Calculated properties

- monoclinic HfO₂ [P2₁/c], defect pair of scandium replacing hafnium and lutetium replacing hafnium (ScHf–LuHf), charge -1, spin 1/2, about C1 symmetry, nucleus: Hf with 7 O at 2.03 to 2.27 Å, 3.87 Å from the atom with the most spin: DFT-HSE06 (remark: this charge is never the stable one; the isotropic part lacks core polarization) ¹⁷⁷Hf isotropic hyperfine parameter a_iso -2.16 MHz, ¹⁷⁷Hf anisotropic hyperfine parameter b (A∥ = a + 2b) 0.04 MHz
- β-Si₃N₄, defect pair of a silicon antisite on the nitrogen site and hafnium replacing silicon (SiN–HfSi), charge -2, spin 1/2, on the N site with 3 Si at a mean 1.74 Å, about C1 symmetry, nucleus: Hf with 4 N at 2.07 to 2.93 Å, part of the defect, 2.78 Å from the atom with the most spin: r2SCAN on HSE06 geometries (remark: the isotropic part lacks core polarization) ¹⁷⁷Hf isotropic hyperfine parameter a_iso 67.9 MHz, ¹⁷⁷Hf anisotropic hyperfine parameter b (A∥ = a + 2b) 7.93 MHz
- HfZrO₄ [Pc], defect pair of tungsten replacing hafnium and aluminum replacing zirconium (WHf–AlZr), polar orthorhombic phase, Hf and Zr in alternate (001) planes, charge -2, spin 3/2, about C1 symmetry, nucleus: Hf with 7 O at 2.05 to 2.23 Å, 3.44 Å from the atom with the most spin: r2SCAN on HSE06 geometries (remark: hardly checked against measurements for such a metal; the isotropic part lacks core polarization) ¹⁷⁷Hf isotropic hyperfine parameter a_iso 5.45 MHz, ¹⁷⁷Hf anisotropic hyperfine parameter b (A∥ = a + 2b) 0.21 MHz